compound & system & functional & remark & Ga 2p3/2 BE shift from the substrate signal [eV] \\
\hline
amorphous InGaZnO$_{4}$ with a surface OH density of 6.9 nm⁻² & surface Ga atom (bonded to 3 O, and to C of the adsorbate; 2.0 Å below the adsorbate-free surface's top heavy atom) beside reacted AlEt3 (split into C4H10Al (on O) and C2H5 (on Ga)), coverage 0.86 per nm² & PBEsol ΔSCF on r2SCAN+rVV10 geometries & its lab check passed, but had no case like this; one small patch, and a learned potential made the glass; the surface is metastable, as it has a lower form; other products may be lower & -0.08 \\